Calculated properties

* TeSe2 (C2/m), free-standing 2D crystal, 2L: HSE06+D3 cleaving energy 0.23 J/m²
* TlCdF2Br (P4mm), free-standing 2D crystal, 1-layer-thick film: r2SCAN+rVV10 cleaving energy 1.13 J/m²
* P2S3 (diphosphorus trisulfide) (Pmn21), free-standing 2D crystal, 1-layer-thick film: r2SCAN+D3(BJ) cleaving energy 0.21 J/m²
* V3CrSe8 (R-3m), free-standing 2D crystal, 1-layer-thick film: rVV10 cleaving energy 0.45 J/m²
* TaSe2H (R3m), free-standing 2D crystal, 1-layer-thick film: DFT (LDA) cleaving energy 0.20 J/m²
* IrCo3Te8 (C2/m), free-standing 2D crystal, 2L: r2SCAN+rVV10 cleaving energy 0.68 J/m²
* ZrSe2Br2 (P-1), free-standing 2D crystal, 1-layer-thick film: HSE06+D3 cleaving energy 0.18 J/m²
* WSeTe (C2/m), sheet, 1 layer: r2SCAN+D3(BJ) cleaving energy 0.41 J/m²
* HfS2Br2 (C2/m), free-standing 2D crystal, 2L: PET-OMat-S+D3(BJ) (machine-learned potential) cleaving energy 0.26 J/m²
* HfSeHBr (R3m), sheet, 1 layer: MACE-MPA-0+D3(BJ) (machine-learned potential) cleaving energy 0.37 J/m²
* tolbachite (CuCl2) (C2/m), sheet, 1 layer: r2SCAN+D3(BJ) cleaving energy 0.22 J/m²
* As2O3 (arsenious oxide) (P21), free-standing 2D crystal, 2L: r2SCAN+D3(BJ) cleaving energy 0.29 J/m²